Simulation summary

| Crystal | Space group | Case | Functional | Remark | E_form [eV per atom] |
|---|---|---|---|---|---|
| AlB₂GaN₄ | Cm, #8 | - | DFT-PBE | doubtful: it includes the strain energy of another functional's geometry | -0.6 |
| SbScSe₂Te | R3m, #160 | free-standing 2D crystal, 1 layer | DFT-PBE | doubtful: it includes the strain energy of another functional's geometry | -0.8 |
| HfPt2Se2S3Te | Cm | - | r2SCAN+D3(BJ) | - | -0.8 |
| In5GaSe6 | Cm | sheet, 1 layer | PBE+D3(BJ) | - | -0.4 |
| scandium indium nitride Sc₃In₂N₅ | Immm, #71 | - | DFT-PBE | doubtful: it includes the strain energy of another functional's geometry | -1.0 |
| lanthanum platinum gold silicide La₂Pt₃AuSi₄ | Amm2, #38 | - | SCAN | doubtful: it includes the strain energy of another functional's geometry | -1.2 |
| Bi₂GeTe₄ | R3m, #160 | free-standing 2D crystal, 1 layer | DFT-PBE | doubtful: it includes the strain energy of another functional's geometry | -0.2 |
| titanium tin selenide TiSnSe₄ | P2/m, #10 | free-standing 2D crystal, 1 layer | PBE+D3(BJ) | - | -0.6 |